First-principles data

According to HSE06 on r²SCAN geometries, an In atom (bonded to 5 O; 3.72 Å from the defect) at interstitial H (charge -1; as H on metal; nearest metals In at 1.9 Å, In at 1.9 Å, In at 2.3 Å, In at 3.0 Å and Zn at 3.6 Å) in a-InZnO (In:Zn = 5:1) (remark: such values missed their lab check, which had only other elements; a learned potential made the glass; usually not the lowest form at this charge) has a quadrupole coupling C_Q of ¹¹⁵In of 149 MHz. According to r²SCAN with semicore states, an In atom (bonded to 5 O at 2.04 to 2.34 Å) in amorphous In-Ga oxide (In:Ga = 1:2) (defect-free, quenched sample 7) (remark: such values missed their lab check, which had only other elements; a learned potential made the glass) has a quadrupole coupling C_Q of ¹¹⁵In of -316 MHz. According to r²SCAN, an In atom (bonded to 5 O; to 6 O without the defect; 2.45 Å from the defect) at an O vacancy holding two H (charge +2; as one H on metal and a hydroxyl; the missing O was bonded to 3 In and 1 Ga; nearest metals In at 2.1 Å, Ga at 2.2 Å, In at 2.2 Å, In at 2.5 Å and In at 3.4 Å) in a-InGaO (In:Ga = 3:1) (remark: such values missed their lab check, which had only other elements; a learned potential made the glass) has a quadrupole coupling C_Q of ¹¹⁵In of -245 MHz and a field-gradient asymmetry η of 0.65. According to r²SCAN, an In atom (bonded to 6 O; 2.56 Å from the defect) at interstitial H (charge +1; as a hydroxyl; nearest metals Zn at 2.2 Å, In at 2.4 Å, In at 2.6 Å, Ga at 2.6 Å and In at 2.9 Å) in amorphous In-Ga-Zn oxide (In:Ga:Zn = 3:1:1) (remark: such values missed their lab check, which had only other elements; a learned potential made the glass; the sign means little, as η is near 1) has a quadrupole coupling C_Q of ¹¹⁵In of 199 MHz and a field-gradient asymmetry η of 0.99.